1. amorphous HfO2 with a surface OH density of 6.7 nm⁻², surface Hf atom (bonded to 6 O, and to Cl of the adsorbate; 3.2 Å below the adsorbate-free surface's top heavy atom) beside intact adsorbed TiCl4, adsorption density 0.84 nm⁻²: HSE06 ΔSCF on r2SCAN+rVV10 geometries (remark: its lab check passed, but had no case like this; one small patch, and a learned potential made the glass; a bond of the surface opens; less sure for a transition metal in a compound) ΔBE(Hf 4f7/2) vs. the substrate peak 0.80 eV